Simulation summary

1. GaB5N3P3 (space group #38): r2SCAN+D3(BJ) volumetric mass density 2.715 g/cm³, mean NN distance 1.615 Å, lattice parameter a 6.808 Å, lattice constant b 8.946 Å, unit-cell parameter c 5.197 Å, mean first-shell distance at the Ga site 1.759 Å
2. PdP6H12O4 (space group #12): LDA (remark: doubtful: it includes the strain energy of another functional's geometry) E_f -0.55 eV atom⁻¹
3. InAl5N6 (space group #156): PBE E_f -1.04 eV atom⁻¹
4. Ba2CaTi3O9 (space group #123): MACE-MPA-0 (machine-learned potential) E_f -3.22 eV atom⁻¹
5. KScTi2O6 (space group Amm2): PBE average volume per atom 12.3 Å^3/atom
6. HfZrTiN3 (space group #156): PBEsol DOS near EF (about ±0.2 eV) 0.353 states/eV per atom
7. In7PAs5Sb (space group R3m): PBEsol+D3(BJ) (remark: doubtful: it includes the strain energy of another functional's geometry) E_f -0.09 eV atom⁻¹
8. copper: LDA DOS near EF (about ±0.2 eV) 0.304 states/eV per atom, ⟨vF⟩ 10.85 10⁵ m/s
9. AlGa5Se6, two-dimensional structure, in-plane εxx = εyy = -0.75%: PBE (remark: doubtful) CBM depth below vacuum 3.70 eV
10. In3Na5O4 (space group #25), -1% uniaxial deformation along [010]: r2SCAN longest In bond length in the first coordination shell 2.260 Å
11. B3PAs2 (space group #44), (100) in-plane biaxial strain of +1.6%: r2SCAN calculated direct gap Eg,dir 2.001 eV
12. PtNiSi (space group #216): PBE DOS near EF (about ±0.2 eV) 0.596 states/eV per atom, ⟨vF⟩ 6.774 10⁵ m/s